Simulation summary

hydroxylated α-cristobalite SiO₂(101) with 4.9 single silanols per nm², reaction O-SiH2(NEt2)* + N2O → O-SiH(NEt2)(OH)* + N2 (oxidant's insertion; following O-H* + SiH2(NEt2)2 → O-SiH2(NEt2)* + HNEt2; the grafted Si is bonded to one O of the surface), 1.63 nm² cell
functional: ωB97M-V//r²SCAN+rVV10
remark: not checked against measurements
precursor-state adsorption energy before reaction (negative = bound): -0.27 eV
E_rxn (separated products vs. separated reactants): -4.62 eV
E_rxn at the most stable site found (separated products vs. separated reactants): -4.87 eV
E_rxn with the gaseous product still adsorbed, relative to the separated reactants: -4.81 eV
energy required to desorb the gaseous product: 0.19 eV

Si(100)-(2×1) surface with every surface dimer terminated by one Cl per atom, etch step Cl2(g) → Cl (near the surface, with no covalent bond to it) + Cl (on a further Si), with none of the surface's bonds parted (the first reaction of Cl2 near the Si-Ge back bond of (*Ge)SiCl3; once the site has reacted with 2 Cl2; Ge in place of three of the site's Si neighbours), 1.18 nm² cell
functional: HSE06-D3(BJ)//r²SCAN+rVV10
remark: not checked against measurements; includes the strain of a crowded layer
adsorption energy of the unreacted molecule (negative = exothermic): -0.22 eV